DFT results

crystal, space group, theory, direct optical absorption onset E_onset at 1 μm⁻¹ [eV], computed energy difference ΔE (absorption onset minus band gap) [eV], direct optical absorption onset E_onset at 10 μm⁻¹ [eV], α_direct at λ = 589 nm [per μm], ideal PCE at 0.5 μm absorber thickness (direct transitions only) [%]
trigonal Cs3Tl(SO4)2, No. 164, r²SCAN shifted to the HSE06 gap+SOC, 5.56, 0.29, 5.75, 0.00, 0.0
orthorhombic ordered CeOBr0.75Cl0.25, No. 38, r²SCAN+rVV10 shifted to the HSE06 gap, 3.63, 0.40, 7.04, 0.00, 1.1
tetragonal K2PdCl2F4, No. 139, r²SCAN shifted to the HSE06 gap, 3.50, 0.63, 3.94, 0.00, 1.5
Lu4Al2O9, P21/c, r²SCAN shifted to the HSE06 gap, 5.89, 0.07, 7.11, 0.00, 0.0
orthorhombic NaBC4O8, No. 63, r²SCAN shifted to the HSE06 gap, 5.54, 0.13, 5.84, 0.00, 0.0
Rb2(AsF6)F2, C2/m, r²SCAN shifted to the HSE06 gap, 4.60, 0.21, 5.26, 0.00, 0.0
trigonal ordered Mg0.5Zn0.5S, No. 156, r²SCAN shifted to the HSE06 gap, 3.69, 0.03, 4.68, 0.00, 0.6
triclinic C7H6ClNO5, No. 2, r²SCAN+rVV10 shifted to the HSE06 gap, 3.30, 0.11, 3.40, 0.00, 1.8
trigonal TlRhMo2O8, No. 164, r²SCAN shifted to the HSE06 gap, 3.56, 0.13, 3.56, 0.00, 1.0
monoclinic Ni2P2O7, No. 12, r²SCAN+U shifted to the HSE06 gap, 5.47, 0.19, 5.80, 0.00, 0.0
KGdZnS3, Cmcm, r²SCAN+rVV10 shifted to the HSE06 gap, 3.75, 0.17, 4.00, 0.00, 0.4
monoclinic Tl2Ni(CN)4, No. 14, r²SCAN shifted to the HSE06 gap, 3.58, 0.25, 3.59, 0.00, 0.9
rhombohedral double perovskite Ba2BiTaO6, -, r²SCAN shifted to the HSE06 gap, 3.67, 0.06, 4.25, 0.00, 0.6
rhombohedral MoF3, No. 167, r²SCAN+U shifted to the HSE06 gap, 4.23, 0.21, 4.87, 0.00, 0.0
trigonal KMnSbI6, No. 149, r²SCAN+U+rVV10 shifted to the HSE06 gap, 3.05, 0.00, 3.14, 0.00, 4.0
triclinic C12H12F3NO3S, No. 1, r²SCAN+rVV10 shifted to the HSE06 gap, 5.02, 0.00, 5.02, 0.00, 0.0